Simulation summary

WV2Ge2Si4 [C2/m] / MS-B86bl / electronic density of states near the Fermi level (within about 0.2 eV): 0.356 states/eV per atom
ZrAlNi6 [#123] / HISS / electronic density of states near the Fermi level (within about 0.2 eV): 0.284 states/eV per atom
HfWMn4 [F-43m] / DFT (PBEsol) (remark: doubtful: the average over energy may be far from the value at the Fermi level itself, and can even change the other way) / electronic density of states near the Fermi level (within about 0.2 eV): 1.606 states/eV per atom
La2ScSn2 [#71] / r2SCAN meta-GGA / electronic density of states near the Fermi level (within about 0.2 eV): 0.863 states/eV per atom / isotropic shear modulus μ (Hill approximation): 37.99 GPa / isotropic Young's modulus in the Voigt–Reuss–Hill (VRH) scheme: 94.03 GPa / νH: 0.237 / speed of sound (longitudinal, polycrystalline): 4.272 km s⁻¹ / transverse wave speed cT in a polycrystalline solid: 2.507 km s⁻¹
SnPt2STe4Se [#8], under +4.5% shear between [001] and [010] / rVV10 / electronic density of states near the Fermi level (within about 0.2 eV): 0.308 states/eV per atom / strain energy Es: 2.369 meV per atom / shear stress τ: 0.636 GPa
Ta6PtAl2 [#189] / LAK / electronic density of states near the Fermi level (within about 0.2 eV): 0.433 states/eV per atom
ZrTiIr6 [#225], +0.8% axial strain in the [001] direction / revTPSS / electronic density of states near the Fermi level (within about 0.2 eV): 0.730 states/eV per atom
K2NiCoH6 [#164] / r2SCAN meta-GGA / electronic density of states near the Fermi level (within about 0.2 eV): 0.259 states/eV per atom / spin polarisation of the electronic states near the Fermi level: -100 % / isotropic shear modulus μ (Hill approximation): 18.62 GPa / isotropic Young's modulus in the Voigt–Reuss–Hill (VRH) scheme: 47.24 GPa / elastic constant C11: 49.99 GPa / elastic constant C12: 17.54 GPa